compound & symmetry & functional & remark & ΔH_f [eV atom⁻¹] & expt. \\
\hline
SrTiPt₂Ga₂ & Imm2, #44 & LDA & doubtful: it includes the strain energy of another functional's geometry & -0.62 & - \\
NbWO5 & I4mm & revPBE & doubtful: it includes the strain energy of another functional's geometry & -2.24 & - \\
CdHg₅Te₆ & C2, #5 & PBE & doubtful: it includes the strain energy of another functional's geometry & -0.08 & - \\
ordered CoGe₀.₂₅Si₀.₇₅ & R3, #146 & SCAN & doubtful: it includes the strain energy of another functional's geometry & -0.42 & - \\
ordered Hf₀.₅Zr₀.₅GeO₄ & Cm, #8 & r2SCAN+D3(BJ)-ATM & - & -2.71 & - \\
Hf₃Si₃N₈ & R3, #146 & r2SCAN+rVV10 & doubtful: it includes the strain energy of another functional's geometry & -1.45 & - \\
IrCoNiAl3 & P4mm & PBEsol & - & -0.74 & - \\
GeBi₂Sb₂Se₇ & P3̄m1, #164 & LDA & - & -0.30 & - \\
MgCd3S2Se2 & P3m1 & r2SCAN & - & -0.99 & - \\
CoPt2PdSi4 & Pm & r2SCAN & doubtful: it includes the strain energy of another functional's geometry & -0.59 & - \\
Lu2PdGa8 & P4/mmm & BLYP & - & -0.38 & - \\
Sr₂PbSnO₆ & P4/mmm, #123 & SevenNet-0 (machine-learned potential) & - & -1.92 & - \\
Tl₂Y₂S₃O & Pm, #6 & PBEsol & - & -1.75 & - \\
ordered Mg₀.₂₅Cd₀.₂₅Zn₀.₅Se & Pm, #6 & PBE & - & -0.81 & - \\
Ba2ZrHfO6 & Fm-3m & PBEsol & - & -3.47 & - \\
InGa₂As₃ & C222₁, #20 & PBE & doubtful: it includes the strain energy of another functional's geometry & -0.29 & - \\
HfWTi2O8 & Cm & LAK & doubtful: it includes the strain energy of another functional's geometry & -3.11 & - \\
Fe2PtNi & Pmm2 & PET-OMat-S (machine-learned potential) & - & -0.11 & - \\
Zr₅TiN₆ & Pmmm, #47 & r2SCAN & - & -1.96 & - \\
ordered In₀.₅Ga₀.₂₅Al₀.₂₅Sb & R3m, #160 & MACE-MPA-0 (machine-learned potential) & - & -0.13 & - \\
cooperite (PtS) & - & r2SCAN & - & -0.57 & formation enthalpy -83.7 kJ/mol (powder, 298 K) \\
ZrNbTi₂Si₄ & Pmmm, #47 & PBEsol & - & -0.55 & - \\
MgGd4Pt & F-43m & PBE+U & - & -0.46 & - \\
CsKAgAuCl₆ & F4̄3m, #216 & PBE & - & -1.04 & - \\